DFT results

Within RPBE//r²SCAN+rVV10, the reaction SnH2* → Sn* + H2(g) (elimination from an adsorbed fragment; the group's H leaves with one of its own H atoms) bridging neighbouring atoms of two dimers in one row (Ge and Ge) on otherwise hydrogen-terminated Ge(001) 2x1 surface (surface supercell of 2.56 nm²) (remark: not checked against measurements) is found to have a reaction energy ΔE<sub>r</sub> to the isolated products of -0.19 eV and a pre-desorption reaction energy (to adsorbed products) of 0.21 eV.
Within HSE06-D3(BJ)//r²SCAN+rVV10, the reaction PH2C(CH3)3(g) → PHC(CH3)3* + H* (dissociative adsorption) at the two atoms of one dimer (bare As and bare As) on clean β2(2×4)-reconstructed GaAs(001) (upper dimer, 2.55 nm² supercell) (remark: not checked against measurements) is found to have an energy change on going from the separated reactants to the product of -0.55 eV.
Within RPBE//rev-vdW-DF2, the reaction Hf(CH3)2Cp2* + H* → Hf(CH3)Cp2* + CH4* on Hf/N-terminated HfN(100) (remark: this method puts whole depositions too far uphill; an adsorbed state has a lower form, perhaps behind a barrier) is found to have a ΔE<sub>r</sub> (each adsorbed species calculated separately) of 0.40 eV.
the reaction NiCl2* → NiCl* + Cl* on Al/Ni-terminated NiAl(110) precovered with 7.5 Cl per nm² (0.94 nm² cell) was studied in r²SCAN+rVV10//rev-vdW-DF2 (remark: this method puts whole depositions too far uphill; an adsorbed state may be short-lived), where its ΔE<sub>r</sub> (each adsorbed species calculated separately) equals -0.66 eV.
Within RPBE//rev-vdW-DF2, AlH(CH<sub>3</sub>)<sub>2</sub>* dissociation to Al(CH<sub>3</sub>)<sub>2</sub>* and H* on the Al/Co-terminated CoAl(110) surface at a preadsorbed CH<sub>2</sub>CHCH<sub>2</sub> coverage of 3.3 nm⁻² (A = 0.91 nm²) (remark: this method puts whole depositions too far uphill) is found to have a ΔE<sub>r</sub> (each adsorbed species calculated separately) of -0.39 eV.
The reaction Ru(EtCp)2 → Ru(EtCp)* + EtCp* (dissociative adsorption) on Ir(111) surface, no adsorbates or surface termination groups (surface supercell of 1.02 nm²) was studied in RPBE//r²SCAN+rVV10 (remark: not checked against measurements), where its energy change on going from the separated reactants to the product equals 0.15 eV and its energy of reaction from isolated reactants to product, at the best site identified equals 0.12 eV.
Within optB88-vdW//rev-vdW-DF2, the reaction MoH2Cp2* → MoH2(cyclo[CCHCHCHCH])(Cp)* + H* on Mo(111) (remark: this method puts whole depositions too far uphill; an adsorbate's ring lies on the surface, and has nearly left its metal) is found to have a ΔE<sub>r</sub> (each adsorbed species calculated separately) of -0.38 eV.
the reaction Si<sub>2</sub>H<sub>6</sub>* → 2 SiH<sub>3</sub>* on Si-terminated Mo<sub>3</sub>Si(110) precovered with 17.7 F per nm² (A = 1.35 nm²) was studied in r²SCAN+rVV10//rev-vdW-DF2 (remark: not checked against measurements; the surface itself rearranges; it may split as it lands; the layer rearranges into a higher form than its reference, and a lower one may exist), where its ΔE<sub>r</sub> (each adsorbed species calculated separately) equals 3.26 eV.
Within RPBE//rev-vdW-DF2, the reaction Al(CH3CH(CH2)CH3)I2* → Al(CH3CH(CH2)CH3)I* + I* on Al/Cu-terminated θ-CuAl2(101) (remark: this method puts whole depositions too far uphill) is found to have a ΔE<sub>r</sub> (each adsorbed species calculated separately) of -0.15 eV.
the loss of one H atom from adsorbed CH<sub>3</sub>CH<sub>2</sub>I to the Ru(0001) surface, leaving CH<sub>2</sub>CH<sub>2</sub>I* and H*, at a PF<sub>3</sub> precoverage of 2.9 per nm² (A = 1.02 nm²) was studied in r²SCAN+rVV10//rev-vdW-DF2 (remark: not checked against measurements; an adsorbed state may be short-lived), where its ΔE<sub>r</sub> (each adsorbed species calculated separately) equals -0.23 eV.
Within rev-vdW-DF2, HCHO(a) → CH<sub>2</sub>(a) + O(a) on Ti<sub>5</sub>Si<sub>3</sub>(0001)-Si/Ti (remark: not checked against measurements; the program warned about an electronic state; an adsorbed atom has sunk below the surface) is found to have a ΔE<sub>r</sub> (each adsorbed species calculated separately) of -2.72 eV.
The etch step (*NH)2(*O)Si(OH) + H2O(g) → (*NH)2Si(OH)2 + *OH (H2O breaking the Si-O back bond) on amorphous Si2N2O with 1.7 NH2, 3.4 OH and 3.4 NH per nm² (at the Si that starts bonded to O at 1.62, O at 1.66, N at 1.70 and N at 1.73 Å, whose 1.66 Å bond breaks, 1.18 nm² cell) was studied in RPBE//r²SCAN+rVV10 (remark: not checked against measurements; its edge-sharing tetrahedra may be unusually reactive; one patch of a glass that a learned potential made; one site of one small amorphous model; the surface is metastable, as it has a lower form), where its E<sub>rxn</sub> (product minus isolated reactants) equals -0.16 eV.